Computed values

| Crystal | Space group | Theory | Enthalpy of mixing ΔH_mix from the R-3m end members Sr2TeI2 and Sr2SeI2 [meV atom⁻¹] |
|---|---|---|---|
| monoclinic Sr6Te2SeI6 | C2/m | rev-vdW-DF2 | 4.539 |